formula  symmetry  method  result
Sc5Sb2As2S  Imm2  r²SCAN  density 4.896 g/cm³; nearest-neighbor distance averaged over all atoms 2.747 Å; a 3.943 Å; b 5.637 Å; c-axis length 19.84 Å; mean nearest-neighbour (NN) distance of arsenic for a coordination number of 6 2.777 Å
Ti2TlInSn2  Pm  r²SCAN  density 8.513 g/cm³; nearest-neighbor distance averaged over all atoms 2.913 Å; mean nearest-neighbour (NN) distance of indium for a coordination number of 12 3.171 Å; mean nearest-neighbour (NN) distance of thallium for a coordination number of 12 3.171 Å